Relaxed structures from a DFT study of the Si vacancy on Si-terminated ThSi2-type LaSi2(101)

They can include metastable forms and reference structures, such as a clean host or a free molecule. Learned potentials proposed many of the starting structures, and made any amorphous part.

A slab (La40Si87), relaxed in r2SCAN with the first 48 atoms held:
127
Lattice="8.7528 -14.378 0 8.7528 14.378 0 0 0 25" pbc="T T F"
La 8.753 -7.786 6.5
La 2.188 -0.597 6.5
La 6.565 -0.597 6.5
La 10.941 -0.597 6.5
La 15.317 -0.597 6.5
La 4.376 6.592 6.5
La 8.753 6.592 6.5
La 13.129 6.592 6.5
Si 8.753 -12.826 7.187
Si 6.565 -5.637 7.187
Si 10.941 -5.637 7.187
Si 4.376 1.552 7.187
Si 8.753 1.552 7.187
Si 13.129 1.552 7.187
Si 6.565 8.741 7.187
Si 10.941 8.741 7.187
Si 8.753 -10.602 7.898
Si 2.188 -3.413 7.898
Si 6.565 -3.413 7.898
Si 10.941 -3.413 7.898
Si 15.317 -3.413 7.898
Si 4.376 3.776 7.898
Si 8.753 3.776 7.898
Si 13.129 3.776 7.898
Si 6.565 -9.565 8.229
Si 10.941 -9.565 8.229
Si 4.376 -2.375 8.229
Si 8.753 -2.376 8.229
Si 13.129 -2.376 8.229
Si 6.565 4.814 8.229
Si 10.941 4.814 8.229
Si 8.753 12.002 8.229
Si 6.565 -7.34 8.94
Si 10.941 -7.34 8.94
Si 4.376 -0.151 8.94
Si 8.753 -0.151 8.94
Si 13.129 -0.151 8.94
Si 6.565 7.038 8.94
Si 10.941 7.038 8.94
Si 8.753 14.227 8.94
La 4.376 -5.191 9.627
La 8.753 -5.191 9.627
La 13.129 -5.191 9.627
La 2.188 1.998 9.627
La 6.565 1.998 9.627
La 10.941 1.998 9.627
La 15.317 1.998 9.627
La 8.753 9.187 9.627
La 8.745 -9.068 10.638
La 2.19 -1.876 10.624
La 6.567 -1.892 10.642
La 10.941 -1.904 10.644
La 15.321 -1.872 10.627
La 4.37 5.305 10.631
La 8.758 5.285 10.627
La 13.132 5.302 10.635
Si 8.751 -14.047 11.304
Si 6.587 -6.882 11.33
Si 10.927 -6.899 11.343
Si 4.378 0.325 11.312
Si 8.756 0.284 11.331
Si 13.123 0.304 11.312
Si 6.587 7.505 11.278
Si 10.932 7.489 11.294
Si 6.585 9.722 12.023
Si 10.923 9.713 12.025
Si 8.757 -11.825 12.064
Si 6.563 -4.668 12.062
Si 10.952 -4.682 12.084
Si 4.354 2.55 12.083
Si 8.743 2.509 12.062
Si 13.129 2.526 12.053
Si 10.93 -10.798 12.349
Si 8.761 10.748 12.345
Si 4.358 -3.656 12.367
Si 13.15 -3.644 12.35
Si 6.547 3.512 12.378
Si 10.93 3.512 12.374
Si 15.313 3.556 12.36
Si 8.757 -3.7 12.46
Si 6.555 -8.594 13.04
Si 8.76 -1.46 13.035
Si 4.347 -1.417 12.999
Si 13.149 -1.433 13.008
Si 10.915 5.736 12.995
Si 6.585 5.755 12.975
Si 8.763 12.982 12.995
Si 10.916 -8.59 13.115
La 13.242 -6.449 13.592
La 4.31 -6.506 13.656
La 2.178 0.74 13.686
La 6.564 0.683 13.712
La 10.945 0.673 13.71
La 15.312 0.716 13.695
La 8.769 7.901 13.663
La 8.714 -6.428 13.848
La 8.692 -10.29 14.791
La 11.094 -3.194 14.849
La 2.164 -3.092 14.801
La 6.433 -3.107 14.805
La 15.402 -3.098 14.799
La 13.108 4.063 14.829
La 8.726 4.028 14.851
La 4.355 4.146 14.857
Si 13.157 -1.015 15.35
Si 4.338 -0.943 15.344
Si 10.891 6.167 15.334
Si 8.767 13.445 15.344
Si 6.537 -8.139 15.381
Si 8.782 -1.089 15.394
Si 6.556 6.21 15.357
Si 6.288 -5.902 15.956
Si 4.361 1.285 16.032
Si 6.758 8.436 16.036
Si 8.746 -13.101 16.057
Si 11.55 -6.203 16.129
Si 8.754 1.146 16.073
Si 13.117 1.189 16.105
Si 10.882 8.355 16.084
Si 4.222 -4.904 16.324
Si 6.549 2.308 16.347
Si 15.295 2.331 16.338
Si 2.164 2.419 16.288
Si 13.409 -4.833 16.369
Si 10.925 2.275 16.351
Si 8.832 9.543 16.398
Si 4.735 7.016 16.834

A slab (La40Si87), relaxed in r2SCAN with the first 48 atoms held:
127
Lattice="8.7528 -14.378 0 8.7528 14.378 0 0 0 25" pbc="T T F"
La 8.753 -7.786 6.5
La 2.188 -0.597 6.5
La 6.565 -0.597 6.5
La 10.941 -0.597 6.5
La 15.317 -0.597 6.5
La 4.376 6.592 6.5
La 8.753 6.592 6.5
La 13.129 6.592 6.5
Si 8.753 -12.826 7.187
Si 6.565 -5.637 7.187
Si 10.941 -5.637 7.187
Si 4.376 1.552 7.187
Si 8.753 1.552 7.187
Si 13.129 1.552 7.187
Si 6.565 8.741 7.187
Si 10.941 8.741 7.187
Si 8.753 -10.602 7.898
Si 2.188 -3.413 7.898
Si 6.565 -3.413 7.898
Si 10.941 -3.413 7.898
Si 15.317 -3.413 7.898
Si 4.376 3.776 7.898
Si 8.753 3.776 7.898
Si 13.129 3.776 7.898
Si 6.565 -9.565 8.229
Si 10.941 -9.565 8.229
Si 4.376 -2.375 8.229
Si 8.753 -2.376 8.229
Si 13.129 -2.376 8.229
Si 6.565 4.814 8.229
Si 10.941 4.814 8.229
Si 8.753 12.002 8.229
Si 6.565 -7.34 8.94
Si 10.941 -7.34 8.94
Si 4.376 -0.151 8.94
Si 8.753 -0.151 8.94
Si 13.129 -0.151 8.94
Si 6.565 7.038 8.94
Si 10.941 7.038 8.94
Si 8.753 14.227 8.94
La 4.376 -5.191 9.627
La 8.753 -5.191 9.627
La 13.129 -5.191 9.627
La 2.188 1.998 9.627
La 6.565 1.998 9.627
La 10.941 1.998 9.627
La 15.317 1.998 9.627
La 8.753 9.187 9.627
La 8.754 -9.075 10.633
La 2.191 -1.887 10.637
La 6.565 -1.884 10.633
La 10.938 -1.887 10.637
La 15.317 -1.891 10.634
La 4.374 5.308 10.635
La 8.755 5.308 10.636
La 13.128 5.303 10.633
Si 8.755 -14.08 11.312
Si 6.564 -6.902 11.323
Si 10.934 -6.881 11.311
Si 4.378 0.304 11.315
Si 8.751 0.304 11.315
Si 13.126 0.298 11.312
Si 6.564 7.5 11.312
Si 10.948 7.497 11.311
Si 8.745 -11.853 12.054
Si 6.565 -4.676 12.058
Si 10.919 -4.671 12.072
Si 4.371 2.528 12.057
Si 8.758 2.528 12.056
Si 13.137 2.525 12.054
Si 6.564 9.716 12.069
Si 10.963 9.707 12.072
Si 15.317 3.525 12.324
Si 4.386 -3.652 12.378
Si 8.743 -3.652 12.378
Si 13.118 -3.661 12.375
Si 2.18 3.54 12.358
Si 6.564 3.538 12.368
Si 10.949 3.54 12.358
Si 8.763 10.717 12.375
Si 10.94 -8.617 13.012
Si 4.375 -1.423 13.027
Si 8.755 -1.423 13.027
Si 13.128 -1.434 13.026
Si 6.564 5.764 13.015
Si 10.942 5.762 13.012
Si 8.753 12.944 13.026
Si 6.564 -8.655 13.059
La 4.402 -6.489 13.709
La 8.727 -6.489 13.71
La 13.123 -6.49 13.715
La 2.19 0.705 13.706
La 6.565 0.701 13.718
La 10.939 0.706 13.706
La 15.317 0.702 13.694
La 8.759 7.888 13.715
La 8.755 -10.298 14.787
La 6.565 -3.08 14.844
La 15.317 -3.113 14.848
La 4.365 4.087 14.829
La 8.763 4.088 14.828
La 13.128 4.081 14.787
La 2.191 -3.115 14.863
La 10.938 -3.116 14.863
Si 10.896 -8.164 15.358
Si 4.368 -0.965 15.37
Si 8.761 -0.965 15.37
Si 13.128 -0.966 15.368
Si 6.565 6.205 15.357
Si 10.985 6.214 15.358
Si 8.754 13.413 15.368
Si 6.564 -5.995 15.988
Si 8.745 -13.12 16.053
Si 10.927 -5.969 16.099
Si 4.372 1.235 16.1
Si 8.758 1.235 16.1
Si 13.135 1.257 16.053
Si 6.565 8.4 16.101
Si 10.954 8.409 16.099
Si 4.442 -4.864 16.344
Si 8.686 -4.865 16.345
Si 13.121 -4.876 16.347
Si 6.565 2.336 16.346
Si 2.174 2.357 16.321
Si 10.955 2.358 16.322
Si 15.316 2.388 16.289
Si 8.761 9.504 16.345

A slab (La40Si87), relaxed in r2SCAN with the first 48 atoms held:
127
Lattice="8.7528 -14.378 0 8.7528 14.378 0 0 0 25" pbc="T T F"
La 8.753 -7.786 6.5
La 2.188 -0.597 6.5
La 6.565 -0.597 6.5
La 10.941 -0.597 6.5
La 15.317 -0.597 6.5
La 4.376 6.592 6.5
La 8.753 6.592 6.5
La 13.129 6.592 6.5
Si 8.753 -12.826 7.187
Si 6.565 -5.637 7.187
Si 10.941 -5.637 7.187
Si 4.376 1.552 7.187
Si 8.753 1.552 7.187
Si 13.129 1.552 7.187
Si 6.565 8.741 7.187
Si 10.941 8.741 7.187
Si 8.753 -10.602 7.898
Si 2.188 -3.413 7.898
Si 6.565 -3.413 7.898
Si 10.941 -3.413 7.898
Si 15.317 -3.413 7.898
Si 4.376 3.776 7.898
Si 8.753 3.776 7.898
Si 13.129 3.776 7.898
Si 6.565 -9.565 8.229
Si 10.941 -9.565 8.229
Si 4.376 -2.375 8.229
Si 8.753 -2.376 8.229
Si 13.129 -2.376 8.229
Si 6.565 4.814 8.229
Si 10.941 4.814 8.229
Si 8.753 12.002 8.229
Si 6.565 -7.34 8.94
Si 10.941 -7.34 8.94
Si 4.376 -0.151 8.94
Si 8.753 -0.151 8.94
Si 13.129 -0.151 8.94
Si 6.565 7.038 8.94
Si 10.941 7.038 8.94
Si 8.753 14.227 8.94
La 4.376 -5.191 9.627
La 8.753 -5.191 9.627
La 13.129 -5.191 9.627
La 2.188 1.998 9.627
La 6.565 1.998 9.627
La 10.941 1.998 9.627
La 15.317 1.998 9.627
La 8.753 9.187 9.627
La 8.745 -9.068 10.638
La 2.19 -1.876 10.624
La 6.567 -1.892 10.642
La 10.941 -1.904 10.644
La 15.321 -1.872 10.627
La 4.369 5.304 10.631
La 8.758 5.286 10.627
La 13.132 5.302 10.635
Si 8.751 -14.047 11.304
Si 6.587 -6.882 11.33
Si 10.927 -6.9 11.342
Si 4.378 0.325 11.312
Si 8.756 0.284 11.331
Si 13.123 0.304 11.312
Si 6.587 7.505 11.278
Si 10.932 7.489 11.294
Si 6.584 9.722 12.023
Si 10.923 9.713 12.025
Si 8.757 -11.825 12.063
Si 6.563 -4.668 12.063
Si 10.952 -4.682 12.084
Si 4.354 2.55 12.083
Si 8.743 2.509 12.062
Si 13.129 2.526 12.053
Si 10.929 -10.798 12.348
Si 8.761 10.748 12.345
Si 4.358 -3.656 12.367
Si 13.15 -3.644 12.35
Si 6.546 3.513 12.378
Si 10.93 3.512 12.374
Si 15.313 3.556 12.36
Si 8.758 -3.7 12.46
Si 6.555 -8.594 13.04
Si 8.76 -1.461 13.035
Si 4.348 -1.417 12.999
Si 13.149 -1.433 13.008
Si 10.915 5.736 12.994
Si 6.585 5.755 12.976
Si 8.763 12.982 12.995
Si 10.916 -8.59 13.114
La 13.242 -6.448 13.591
La 4.31 -6.506 13.656
La 2.178 0.74 13.686
La 6.564 0.683 13.711
La 10.945 0.673 13.71
La 15.312 0.716 13.696
La 8.769 7.901 13.664
La 8.714 -6.428 13.849
La 8.692 -10.29 14.79
La 11.094 -3.195 14.85
La 2.165 -3.091 14.8
La 6.433 -3.107 14.806
La 15.401 -3.098 14.799
La 13.108 4.064 14.829
La 8.726 4.027 14.851
La 4.354 4.145 14.857
Si 13.157 -1.015 15.35
Si 4.338 -0.943 15.344
Si 10.891 6.166 15.334
Si 8.767 13.445 15.344
Si 6.538 -8.139 15.381
Si 8.782 -1.089 15.394
Si 6.555 6.21 15.358
Si 6.287 -5.903 15.956
Si 4.361 1.284 16.032
Si 6.758 8.436 16.038
Si 8.746 -13.101 16.057
Si 11.549 -6.205 16.125
Si 8.754 1.146 16.073
Si 13.117 1.189 16.105
Si 10.882 8.355 16.082
Si 4.222 -4.904 16.322
Si 6.549 2.308 16.346
Si 15.295 2.331 16.338
Si 2.164 2.419 16.288
Si 13.408 -4.835 16.371
Si 10.925 2.276 16.351
Si 8.833 9.544 16.399
Si 4.734 7.016 16.836

A slab (La40Si87), relaxed in r2SCAN with the first 48 atoms held:
127
Lattice="8.7528 -14.378 0 8.7528 14.378 0 0 0 25" pbc="T T F"
La 8.753 -7.786 6.5
La 2.188 -0.597 6.5
La 6.565 -0.597 6.5
La 10.941 -0.597 6.5
La 15.317 -0.597 6.5
La 4.376 6.592 6.5
La 8.753 6.592 6.5
La 13.129 6.592 6.5
Si 8.753 -12.826 7.187
Si 6.565 -5.637 7.187
Si 10.941 -5.637 7.187
Si 4.376 1.552 7.187
Si 8.753 1.552 7.187
Si 13.129 1.552 7.187
Si 6.565 8.741 7.187
Si 10.941 8.741 7.187
Si 8.753 -10.602 7.898
Si 2.188 -3.413 7.898
Si 6.565 -3.413 7.898
Si 10.941 -3.413 7.898
Si 15.317 -3.413 7.898
Si 4.376 3.776 7.898
Si 8.753 3.776 7.898
Si 13.129 3.776 7.898
Si 6.565 -9.565 8.229
Si 10.941 -9.565 8.229
Si 4.376 -2.375 8.229
Si 8.753 -2.376 8.229
Si 13.129 -2.376 8.229
Si 6.565 4.814 8.229
Si 10.941 4.814 8.229
Si 8.753 12.002 8.229
Si 6.565 -7.34 8.94
Si 10.941 -7.34 8.94
Si 4.376 -0.151 8.94
Si 8.753 -0.151 8.94
Si 13.129 -0.151 8.94
Si 6.565 7.038 8.94
Si 10.941 7.038 8.94
Si 8.753 14.227 8.94
La 4.376 -5.191 9.627
La 8.753 -5.191 9.627
La 13.129 -5.191 9.627
La 2.188 1.998 9.627
La 6.565 1.998 9.627
La 10.941 1.998 9.627
La 15.317 1.998 9.627
La 8.753 9.187 9.627
La 8.748 -9.082 10.638
La 6.56 -1.887 10.633
La 10.948 -1.906 10.636
La 15.322 -1.892 10.641
La 4.371 5.297 10.64
La 8.757 5.318 10.628
La 13.125 5.317 10.624
La 2.197 -1.88 10.655
Si 8.785 -14.066 11.317
Si 6.565 -6.899 11.324
Si 10.933 -6.897 11.328
Si 4.356 0.305 11.337
Si 8.758 0.297 11.292
Si 13.118 0.298 11.288
Si 6.559 7.509 11.311
Si 10.948 7.527 11.308
Si 8.726 -11.839 12.047
Si 8.779 2.525 12.015
Si 13.113 2.536 12.009
Si 6.566 -4.673 12.052
Si 10.934 -4.683 12.078
Si 4.369 2.526 12.061
Si 6.574 9.725 12.087
Si 10.963 9.735 12.094
Si 10.945 3.56 12.336
Si 15.294 3.55 12.293
Si 8.756 -3.676 12.379
Si 13.133 -3.672 12.395
Si 4.391 -3.627 12.387
Si 2.164 3.497 12.449
Si 6.582 3.527 12.365
Si 8.761 10.742 12.393
Si 10.928 -8.643 13.021
Si 8.79 -1.447 12.997
Si 13.121 -1.433 13.039
Si 6.584 5.763 12.992
Si 10.943 5.785 12.986
Si 8.763 12.983 13.046
Si 6.533 -8.648 13.066
Si 4.374 -1.399 13.058
La 10.93 0.714 13.636
La 15.272 0.745 13.573
La 4.403 -6.465 13.702
La 8.725 -6.498 13.71
La 13.124 -6.514 13.713
La 6.641 0.678 13.661
La 8.766 7.907 13.705
La 2.213 0.765 13.892
La 8.588 -10.297 14.744
La 13.066 4.069 14.739
La 6.597 -3.085 14.837
La 4.474 4.084 14.806
La 8.781 4.109 14.78
La 10.992 -3.153 14.881
La 2.201 -3.073 14.889
La 15.328 -3.105 14.913
Si 8.839 -1.001 15.339
Si 6.594 6.205 15.338
Si 10.993 6.238 15.334
Si 10.877 -8.257 15.385
Si 4.443 -0.94 15.39
Si 13.245 -0.945 15.443
Si 8.69 13.463 15.463
Si 8.515 -13.04 15.991
Si 6.572 -5.998 15.985
Si 4.663 1.298 15.962
Si 12.929 1.281 16.018
Si 10.923 -6.029 16.074
Si 8.822 1.199 16.054
Si 6.572 8.4 16.077
Si 10.966 8.443 16.064
Si 8.713 -4.88 16.338
Si 4.453 -4.844 16.338
Si 6.721 2.303 16.314
Si 10.868 2.388 16.322
Si 13.124 -4.925 16.36
Si 15.094 2.252 16.358
Si 8.778 9.51 16.351
Si 15.386 -0.267 16.686

A slab (La40Si87), relaxed in r2SCAN with the first 48 atoms held:
127
Lattice="8.7528 -14.378 0 8.7528 14.378 0 0 0 25" pbc="T T F"
La 8.753 -7.786 6.5
La 2.188 -0.597 6.5
La 6.565 -0.597 6.5
La 10.941 -0.597 6.5
La 15.317 -0.597 6.5
La 4.376 6.592 6.5
La 8.753 6.592 6.5
La 13.129 6.592 6.5
Si 8.753 -12.826 7.187
Si 6.565 -5.637 7.187
Si 10.941 -5.637 7.187
Si 4.376 1.552 7.187
Si 8.753 1.552 7.187
Si 13.129 1.552 7.187
Si 6.565 8.741 7.187
Si 10.941 8.741 7.187
Si 8.753 -10.602 7.898
Si 2.188 -3.413 7.898
Si 6.565 -3.413 7.898
Si 10.941 -3.413 7.898
Si 15.317 -3.413 7.898
Si 4.376 3.776 7.898
Si 8.753 3.776 7.898
Si 13.129 3.776 7.898
Si 6.565 -9.565 8.229
Si 10.941 -9.565 8.229
Si 4.376 -2.375 8.229
Si 8.753 -2.376 8.229
Si 13.129 -2.376 8.229
Si 6.565 4.814 8.229
Si 10.941 4.814 8.229
Si 8.753 12.002 8.229
Si 6.565 -7.34 8.94
Si 10.941 -7.34 8.94
Si 4.376 -0.151 8.94
Si 8.753 -0.151 8.94
Si 13.129 -0.151 8.94
Si 6.565 7.038 8.94
Si 10.941 7.038 8.94
Si 8.753 14.227 8.94
La 4.376 -5.191 9.627
La 8.753 -5.191 9.627
La 13.129 -5.191 9.627
La 2.188 1.998 9.627
La 6.565 1.998 9.627
La 10.941 1.998 9.627
La 15.317 1.998 9.627
La 8.753 9.187 9.627
La 8.735 -9.06 10.612
La 2.198 -1.885 10.637
La 10.933 -1.883 10.636
La 15.316 -1.912 10.623
La 4.364 5.294 10.641
La 8.764 5.298 10.639
La 13.142 5.323 10.622
La 6.57 -1.855 10.663
Si 8.734 -14.093 11.288
Si 10.94 -6.89 11.31
Si 6.574 -6.839 11.308
Si 4.4 0.318 11.343
Si 8.735 0.314 11.348
Si 13.141 0.291 11.292
Si 6.561 7.45 11.341
Si 10.943 7.509 11.308
Si 8.725 -11.856 12.004
Si 13.162 2.523 12.013
Si 10.932 -4.67 12.059
Si 6.587 -4.627 12.097
Si 4.359 2.526 12.117
Si 8.755 2.524 12.099
Si 6.547 9.667 12.063
Si 10.956 9.725 12.069
Si 2.147 3.519 12.302
Si 6.552 3.531 12.341
Si 10.985 3.536 12.349
Si 15.32 3.564 12.334
Si 13.125 -3.686 12.372
Si 4.392 -3.596 12.39
Si 8.761 -3.598 12.395
Si 8.742 10.686 12.373
Si 6.561 -8.58 12.985
Si 10.885 -8.639 12.997
Si 13.16 -1.454 12.999
Si 10.987 5.773 12.991
Si 8.73 12.916 12.999
Si 4.429 -1.357 13.086
Si 8.71 -1.359 13.092
Si 6.554 5.72 13.099
La 2.101 0.699 13.643
La 15.315 0.695 13.646
La 8.773 -6.457 13.703
La 13.092 -6.507 13.698
La 4.399 -6.443 13.702
La 11.027 0.685 13.668
La 8.766 7.867 13.712
La 6.579 0.967 14.158
La 8.676 -10.294 14.729
La 2.187 -3.11 14.842
La 10.958 -3.1 14.847
La 4.074 4.129 14.831
La 8.958 4.063 14.827
La 13.188 4.096 14.784
La 15.318 -3.197 14.858
La 6.572 -3.038 14.902
Si 6.606 -8.128 15.332
Si 13.185 -1.019 15.333
Si 11.017 6.232 15.335
Si 8.708 13.362 15.336
Si 4.295 -0.887 15.419
Si 8.831 -0.923 15.428
Si 6.546 6.074 15.503
Si 8.634 -13.184 16.033
Si 10.938 -6.027 15.985
Si 4.004 1.35 15.988
Si 6.588 -5.932 16.084
Si 13.275 1.168 16.075
Si 9.15 1.282 16.055
Si 6.549 8.327 16.142
Si 10.968 8.413 16.101
Si 13.065 -4.924 16.345
Si 4.403 -4.84 16.35
Si 1.932 2.349 16.309
Si 15.328 2.348 16.324
Si 8.817 -4.859 16.357
Si 11.203 2.286 16.36
Si 8.751 9.445 16.359
Si 6.497 3.996 16.509

A slab (La40Si87), relaxed in r2SCAN with the first 48 atoms held:
127
Lattice="8.7528 -14.378 0 8.7528 14.378 0 0 0 25" pbc="T T F"
La 8.753 -7.786 6.5
La 2.188 -0.597 6.5
La 6.565 -0.597 6.5
La 10.941 -0.597 6.5
La 15.317 -0.597 6.5
La 4.376 6.592 6.5
La 8.753 6.592 6.5
La 13.129 6.592 6.5
Si 8.753 -12.826 7.187
Si 6.565 -5.637 7.187
Si 10.941 -5.637 7.187
Si 4.376 1.552 7.187
Si 8.753 1.552 7.187
Si 13.129 1.552 7.187
Si 6.565 8.741 7.187
Si 10.941 8.741 7.187
Si 8.753 -10.602 7.898
Si 2.188 -3.413 7.898
Si 6.565 -3.413 7.898
Si 10.941 -3.413 7.898
Si 15.317 -3.413 7.898
Si 4.376 3.776 7.898
Si 8.753 3.776 7.898
Si 13.129 3.776 7.898
Si 6.565 -9.565 8.229
Si 10.941 -9.565 8.229
Si 4.376 -2.375 8.229
Si 8.753 -2.376 8.229
Si 13.129 -2.376 8.229
Si 6.565 4.814 8.229
Si 10.941 4.814 8.229
Si 8.753 12.002 8.229
Si 6.565 -7.34 8.94
Si 10.941 -7.34 8.94
Si 4.376 -0.151 8.94
Si 8.753 -0.151 8.94
Si 13.129 -0.151 8.94
Si 6.565 7.038 8.94
Si 10.941 7.038 8.94
Si 8.753 14.227 8.94
La 4.376 -5.191 9.627
La 8.753 -5.191 9.627
La 13.129 -5.191 9.627
La 2.188 1.998 9.627
La 6.565 1.998 9.627
La 10.941 1.998 9.627
La 15.317 1.998 9.627
La 8.753 9.187 9.627
La 8.759 -9.081 10.639
La 6.563 -1.911 10.646
La 10.951 -1.898 10.624
La 15.325 -1.866 10.627
La 4.386 5.279 10.626
La 8.748 5.303 10.615
La 13.11 5.318 10.626
La 2.181 -1.864 10.654
Si 8.779 -14.028 11.335
Si 6.563 -6.888 11.317
Si 10.972 -6.91 11.316
Si 4.358 0.281 11.348
Si 8.763 0.273 11.299
Si 13.116 0.328 11.289
Si 6.563 7.501 11.295
Si 10.914 7.523 11.3
Si 10.957 -4.688 12.046
Si 8.773 2.505 12.017
Si 13.108 2.557 12.049
Si 6.575 9.736 12.03
Si 8.73 -11.815 12.108
Si 6.557 -4.691 12.131
Si 4.385 2.499 12.066
Si 10.922 9.747 12.076
Si 15.292 3.573 12.348
Si 4.367 -3.651 12.409
Si 8.763 -3.709 12.396
Si 13.14 -3.652 12.36
Si 6.587 3.501 12.365
Si 10.932 3.554 12.358
Si 8.745 10.796 12.377
Si 2.191 3.494 12.461
Si 10.991 -8.644 13.03
Si 8.779 -1.49 13.018
Si 13.121 -1.415 12.981
Si 6.589 5.742 12.978
Si 10.873 5.789 12.997
Si 6.521 -8.585 13.053
Si 4.38 -1.432 13.089
Si 8.773 13.037 13.054
La 15.245 0.746 13.637
La 4.264 -6.464 13.664
La 8.853 -6.51 13.664
La 13.181 -6.497 13.663
La 6.65 0.633 13.659
La 10.928 0.694 13.662
La 8.709 7.936 13.653
La 2.237 0.794 13.969
La 11.003 -3.164 14.832
La 15.308 -3.076 14.796
La 4.532 4.006 14.828
La 8.766 4.042 14.796
La 13.054 4.212 14.829
La 8.579 -10.111 14.857
La 2.131 -3.055 14.877
La 6.599 -3.468 15.089
Si 13.108 -0.96 15.32
Si 6.609 6.18 15.312
Si 10.837 6.238 15.328
Si 11.058 -8.271 15.378
Si 4.563 -1.066 15.415
Si 8.745 -1.109 15.352
Si 8.663 13.526 15.385
Si 8.465 -12.958 15.916
Si 4.723 1.184 15.998
Si 13.043 1.261 16.01
Si 11.214 -6.066 16.127
Si 8.866 1.102 16.074
Si 6.572 8.368 16.067
Si 10.677 8.414 16.134
Si 6.768 2.213 16.345
Si 10.933 2.324 16.348
Si 15.139 2.414 16.272
Si 7.709 -6.78 16.411
Si 5.445 -6.689 16.39
Si 13.25 -4.888 16.381
Si 8.627 9.549 16.373
Si 3.993 -4.896 16.547
Si 9.156 -4.981 16.552

A slab (La40Si87), relaxed in r2SCAN with the first 48 atoms held:
127
Lattice="8.7528 -14.378 0 8.7528 14.378 0 0 0 25" pbc="T T F"
La 8.753 -7.786 6.5
La 2.188 -0.597 6.5
La 6.565 -0.597 6.5
La 10.941 -0.597 6.5
La 15.317 -0.597 6.5
La 4.376 6.592 6.5
La 8.753 6.592 6.5
La 13.129 6.592 6.5
Si 8.753 -12.826 7.187
Si 6.565 -5.637 7.187
Si 10.941 -5.637 7.187
Si 4.376 1.552 7.187
Si 8.753 1.552 7.187
Si 13.129 1.552 7.187
Si 6.565 8.741 7.187
Si 10.941 8.741 7.187
Si 8.753 -10.602 7.898
Si 2.188 -3.413 7.898
Si 6.565 -3.413 7.898
Si 10.941 -3.413 7.898
Si 15.317 -3.413 7.898
Si 4.376 3.776 7.898
Si 8.753 3.776 7.898
Si 13.129 3.776 7.898
Si 6.565 -9.565 8.229
Si 10.941 -9.565 8.229
Si 4.376 -2.375 8.229
Si 8.753 -2.376 8.229
Si 13.129 -2.376 8.229
Si 6.565 4.814 8.229
Si 10.941 4.814 8.229
Si 8.753 12.002 8.229
Si 6.565 -7.34 8.94
Si 10.941 -7.34 8.94
Si 4.376 -0.151 8.94
Si 8.753 -0.151 8.94
Si 13.129 -0.151 8.94
Si 6.565 7.038 8.94
Si 10.941 7.038 8.94
Si 8.753 14.227 8.94
La 4.376 -5.191 9.627
La 8.753 -5.191 9.627
La 13.129 -5.191 9.627
La 2.188 1.998 9.627
La 6.565 1.998 9.627
La 10.941 1.998 9.627
La 15.317 1.998 9.627
La 8.753 9.187 9.627
La 8.739 -9.083 10.642
La 2.183 -1.87 10.647
La 6.557 -1.888 10.631
La 10.946 -1.898 10.615
La 15.319 -1.881 10.629
La 4.373 5.289 10.645
La 8.759 5.302 10.626
La 13.143 5.315 10.649
Si 8.774 -14.062 11.337
Si 6.586 -6.886 11.339
Si 10.931 -6.895 11.317
Si 4.353 0.304 11.328
Si 8.763 0.288 11.302
Si 13.121 0.312 11.29
Si 6.57 7.487 11.299
Si 10.938 7.513 11.303
Si 6.549 -4.652 12.046
Si 10.956 -4.67 12.019
Si 8.781 2.512 12.025
Si 13.132 2.544 12.046
Si 6.571 9.703 12.044
Si 8.734 -11.845 12.077
Si 4.383 2.515 12.06
Si 10.925 9.727 12.071
Si 13.142 -3.684 12.35
Si 8.759 -3.66 12.386
Si 4.35 -3.629 12.37
Si 6.594 3.506 12.36
Si 10.953 3.542 12.367
Si 15.308 3.578 12.392
Si 8.744 10.753 12.375
Si 2.183 3.486 12.452
Si 10.902 -8.642 13.014
Si 13.119 -1.454 12.971
Si 4.328 -1.396 13.046
Si 8.788 -1.448 12.998
Si 6.603 5.735 12.986
Si 10.935 5.774 12.995
Si 6.578 -8.567 13.134
Si 8.751 12.988 13.051
La 15.243 0.698 13.648
La 4.342 -6.461 13.684
La 13.145 -6.54 13.673
La 6.633 0.665 13.654
La 10.955 0.695 13.66
La 8.743 7.897 13.688
La 8.789 -6.372 13.773
La 2.172 0.786 13.958
La 11.057 -3.197 14.783
La 6.464 -3.114 14.79
La 15.289 -3.147 14.827
La 4.523 4.019 14.795
La 8.796 4.05 14.8
La 13.144 4.101 14.843
La 8.629 -10.31 14.882
La 2.135 -3.075 14.859
Si 13.112 -1.017 15.306
Si 6.605 6.168 15.326
Si 10.959 6.201 15.337
Si 10.993 -8.322 15.398
Si 8.81 -1.098 15.354
Si 4.407 -0.958 15.38
Si 8.646 13.416 15.384
Si 6.766 -8.034 15.582
Si 8.438 -13.116 15.985
Si 11.02 -6.043 16.007
Si 4.702 1.256 15.999
Si 6.27 -5.819 16.112
Si 8.876 1.113 16.072
Si 13.03 1.171 16.063
Si 6.594 8.349 16.104
Si 10.803 8.384 16.093
Si 13.187 -4.982 16.323
Si 4.154 -4.889 16.346
Si 6.774 2.237 16.332
Si 15.129 2.266 16.346
Si 10.945 2.3 16.362
Si 8.699 9.503 16.378
Si 9.055 -7.693 16.654
